Simulation summary

orthorhombic Ti2Nb2CN2 (Imm2, #44) (using the Nb2Mo2CN2 cell parameters) was studied in r²SCAN, where its mean distance to the nearest neighbour equals 2.071 Å and its mean distance from the Ti site to its first shell of neighbours equals 2.137 Å.
Within r²SCAN, trigonal V2SnSrO8 (P-3m1, #164) (-4.5% equibiaxial strain in (11-20), other strain components zero) is found to have a mean distance to the nearest neighbour of 1.773 Å, a shortest distance from O to its first shell of neighbours of 1.634 Å and a longest distance from O to its first shell of neighbours of 1.711 Å.
Within r²SCAN+rVV10, Ge3O4 (P21/c) (+1.5% uniaxial strain along [001], other dimensions held) is found to have a mean distance to the nearest neighbour of 1.888 Å, a shortest distance from Ge to its first shell of neighbours of 1.880 Å and a longest distance from Ge to its first shell of neighbours of 1.938 Å.
Within HSE06+D3, InAlTe3 (P21/m) (+1.2% shear strain between [010] and [001]) is found to have a mean distance to the nearest neighbour of 2.687 Å, a shortest distance from Al to its first shell of neighbours of 2.542 Å and a longest distance from Al to its first shell of neighbours of 2.677 Å.